SiH4(ads) → SiH3(ads) + H(ads) on Mo(110) at a N(CH3)2 precoverage of 2.7 nm⁻², A = 1.12 nm² by RPBE//rev-vdW-DF2 => reverse activation barrier from the separately adsorbed products 0.42 eV, energy of the transition state relative to the gas-phase reactant -1.80 eV
dissociation of adsorbed Ir(CH2CCH2)(CO)3 to adsorbed Ir(CO)3 and CH2CCH2 on the Ir(111) surface with CH3C preadsorbed at a coverage of 6.2 nm⁻², A = 1.61 nm² by optB88-vdW//rev-vdW-DF2 (remark: the same calculation in rev-vdW-DF2 missed its lab check on clean surfaces' barriers) => reverse activation barrier from the separately adsorbed products 0.94 eV